Calculated properties

Ba8PtGa2 in C2/m / r2SCAN+rVV10 / principal component of the electric field gradient at the platinum site: -8.40 ×10²¹ V/m² / asymmetry parameter η of the Pt EFG tensor: 0.31 / principal component of the electric field gradient at the gallium site: 2.30 ×10²¹ V/m² / asymmetry parameter η of the Ga EFG tensor: 0.45 / abs(CQ) for Ga: 9.51 MHz / frequency of the uppermost Ga NQR line: 4.91 MHz
K5AuP2 in P63/mmc / r2SCAN+SOC (remark: The undoped crystal's own electrons and holes change the coefficient by 10 μV/K or more up to 10¹⁸ per cm³ at 600 K and up to 10¹⁹ at 900 K, and the second set's often at heavier doping and lower temperature too. Those values, of which some even have their sign reversed, hang on the gap, and on giving electrons and holes the same relaxation time. r2SCAN usually makes a gap too narrow. HSE06 gives these bands a gap of 1.23 eV) / intrinsic σ/τ along the a axis at 600 K: 0.0020 ×10¹⁸ per Ω m s / intrinsic σ/τ along the a axis at 900 K: 0.054 ×10¹⁸ per Ω m s / σc/τ (undoped, 600 K): 0.0032 ×10¹⁸ per Ω m s / σc/τ (undoped, 900 K): 0.094 ×10¹⁸ per Ω m s
Ba2Au6Ge in P-3m1 / DFT-r2SCAN / principal component of the electric field gradient at the gold site: -12.6 ×10²¹ V/m² / asymmetry parameter η of the Au EFG tensor: 0.82
P-43m Cu3NbS4(110) on Pnma YCrO3(001) / r2SCAN+rVV10 / ideal work of separation (W_sep): 1.15 J/m2 / interface dipole barrier: 2.19 eV
Co3FeS8 in R-3 / r2SCAN+SOC / magnetic anisotropy energy density: 0.048 MJ/m³ / magnetocrystalline anisotropy energy: 0.016 meV per magnetic atom / μ₀H_K: 0.57 T / magnetic hardness parameter κ: 1.16 / theoretical maximum energy product: 9 kJ/m³
film of a-TiO1.71N0.19 on InAs / DFT-r2SCAN (remark: a learned potential made the glass; this method failed its lab check) / density of the insulating layer: 3.338 g/cm3 / high-frequency dielectric constant of the insulator: 4.990
RbSmO2 in R-3m, substitutional vanadium on the Sm site, in the growth that favours it most / r2SCAN with HSE06 band edges (remark: further charges may be stable) / E_form (EF at midgap): 1.92 eV
Y3Ir2Au in P4/mmm, 193Ir Mössbauer spectroscopy / DFT-r2SCAN / Ir Mössbauer ΔEQ: -0.04 mm/s
wurtz-stannite Cu2MgSiS4 / DFT-r2SCAN (remark: signs depend on the cell's orientation) / electronic EO coefficient r33^el: 0.03 pm/V
TiMnIrSi in F-43m / GW (G0W0@r2SCAN) / calculated minimum direct energy gap: 0.95 eV / calculated energy gap including spin-orbit interaction: 0.70 eV / calculated minimum direct band gap with spin-orbit coupling: 0.92 eV
Zr6CrAl2 in P-62m / r2SCAN+SOC / magnetic anisotropy energy density: 0.053 MJ/m³ / magnetocrystalline anisotropy energy: 0.063 meV per magnetic atom
Ni7Pt2Cu in P-1 / r2SCAN+SOC / orbital moment of Pt with magnetisation in the [0.15 1 −0.39] direction: 0.076 Bohr magnetons / orbital moment of Cu with magnetisation in the [0.15 1 −0.39] direction: -0.008 Bohr magnetons / orbital moment of Pt with magnetisation in the [1 −0.11 −0.02] direction: 0.075 Bohr magnetons / orbital moment of Cu with magnetisation in the [1 −0.11 −0.02] direction: 0.003 Bohr magnetons
chalcopyrite Ga0.5Al0.5As in I-42d, interstitial Al / DFT-HSE06 / charge-state transition level (3+/+) referenced to the VBM: 0.31 eV / charge-state transition level (3+/+) under the CBM: 1.77 eV
Ta4AuC2P in P-6m2, 197Au Mössbauer spectroscopy / DFT-r2SCAN / Au Mössbauer ΔEQ: -4.24 mm/s / principal component of the electric field gradient at the gold site: -39.9 ×10²¹ V/m² / asymmetry parameter η of the Au EFG tensor: 0.00
2-MnP4, on the r2SCAN structure / G0W0@HSE06 / calculated minimum direct energy gap: 1.24 eV [lab value: MnP4 (monoclinic 8-layer (8L), C2/c): band gap 0.28 eV (single crystal, thermal gap, twice the resistivity activation energy, resistivity vs temperature)]
CeHgI6 in P-31m / r2SCAN+rVV10 / principal component of the electric field gradient at the mercury site: -2.84 ×10²¹ V/m² / asymmetry parameter η of the Hg EFG tensor: 0.00 / abs(CQ) for Hg: 26.6 MHz / frequency of the uppermost Hg NQR line: 13.3 MHz
film of a-Ba2Sc2O5 on GaN / DFT-r2SCAN (remark: a learned potential made the glass) / density of the insulating layer: 4.424 g/cm3 / high-frequency dielectric constant of the insulator: 3.556
MgIn11 in P4/mmm / DFT-r2SCAN / energy above hull (E_hull): 22 meV per atom
YCuSeS in P3m1, holes in the valence band / HSE06+SOC / 900 K Seebeck coefficient when doped to 1e+18 carriers per cubic centimeter: 675 μV/K / 900 K Seebeck coefficient when doped to 1e+19 carriers per cubic centimeter: 477 μV/K / 900 K Seebeck coefficient when doped to 1e+20 carriers per cubic centimeter: 285 μV/K / 900 K Seebeck coefficient when doped to 1e+21 carriers per cubic centimeter: 130 μV/K
Fe3Ni3Rh2 in Pmmm / r2SCAN+SOC / magnetic anisotropy energy density: 0.42 MJ/m³ / magnetocrystalline anisotropy energy: 0.042 meV per magnetic atom / μ₀H_K: 0.67 T / magnetic hardness parameter κ: 0.46 / theoretical maximum energy product: 479 kJ/m³
YRh5 contact to AlGaN2(10-10) / r2SCAN with HSE06 band edges (remark: this method failed its lab check) / n-type Schottky barrier: 2.21 eV / p-type Schottky barrier: 1.97 eV
Zr3AuZn8 in R3m / DFT-r2SCAN / principal component of the electric field gradient at the gold site: -0.61 ×10²¹ V/m² / asymmetry parameter η of the Au EFG tensor: 0.00 / abs(CQ) for Au: 8.13 MHz / frequency of the uppermost Au NQR line: 4.07 MHz
Ba2Si in Pnma, holes in the valence band / r2SCAN+SOC (remark: The undoped crystal's own electrons and holes change the coefficient by 10 μV/K or more up to 10¹⁸ per cm³ at 300 K, up to 10¹⁹ at 600 K and up to 10²⁰ at 900 K, and the second set's often at heavier doping and lower temperature too. Those values, of which some even have their sign reversed, hang on the gap, and on giving electrons and holes the same relaxation time. r2SCAN usually makes a gap too narrow. HSE06 gives these bands a gap of 0.32 eV) / 600 K Seebeck coefficient when doped to 1e+18 carriers per cubic centimeter: 6 μV/K
3R-LaCuO2, holes in the valence band / HSE06+SOC / maximum PF/τ at room temperature: 31 ×10¹⁰ W/(m K² s) / maximum PF/τ at 600 K: 50 ×10¹⁰ W/(m K² s) / maximum PF/τ at 900 K: 61 ×10¹⁰ W/(m K² s)
Rb2HgO2 in I4/mmm / DFT-r2SCAN / abs(CQ) for Hg: 755 MHz / frequency of the uppermost Hg NQR line: 378 MHz
Fe3(AsO4)2(O2)4 in P-1 / r2SCAN+U / principal component of the electric field gradient at the arsenic site: 5.54 ×10²¹ V/m² / asymmetry parameter η of the As EFG tensor: 0.45 / abs(CQ) for As: 41.7 MHz / frequency of the uppermost As NQR line: 21.5 MHz
NbFeSb(110) [F-43m] covered by C(110) [Fd-3m] / r2SCAN+rVV10 / ideal work of separation (W_sep): 4.44 J/m2 / interface dipole barrier: 1.75 eV
Y2(CN2)3 in R-3c, at 300 K / DFT-r2SCAN / κL: 4.9 W/m·K / phonon thermal conductivity of the isotopically pure crystal: 4.9 W/m·K / polycrystalline lattice thermal conductivity (100 nm grain size): 3.4 W/m·K / thermal diffusivity of the lattice: 2.9 mm²/s / specific-heat-weighted anharmonic phonon linewidth in percent of frequency: 1.8
monoclinic HfO2, substitutional C on the O site next to substitutional Ba on the Hf site / DFT-HSE06 (remark: shallow levels aren't counted) / lowest stable net charge: -4 e
CaCoO(AsO4) in P212121 / r2SCAN+U / magnetic moment per atom: 0.00 μB per atom
BaRhAuSb2 in P4/nmm / r2SCAN+rVV10 / principal component of the electric field gradient at the gold site: -9.04 ×10²¹ V/m² / asymmetry parameter η of the Au EFG tensor: 0.00 / abs(CQ) for Au: 120 MHz / frequency of the uppermost Au NQR line: 59.8 MHz
AgCu2F4 in C2/c / DFT-r2SCAN / elastic stiffness C46: -0.9 GPa